Calculated properties

* orthorhombic Zr$_{3}$Cu$_{5}$ in Cmce, spin polarisation off: r²SCAN formation energy -0.08 eV per atom